{"formula": "3C-carborundum", "sg": "F-43m", "case": "substitutional Ni impurity at the Si site, -1 charge state with 3 unpaired e⁻", "xc": "r²SCAN + T-matrix", "remark": "not checked against measurements; the defect's scattering is probably a little low; a weak resonance can come from the cell's size; leaves out scattering by the defect's spin or reorientation", "resonant frequency of phonon–defect scattering [THz]": 5.9}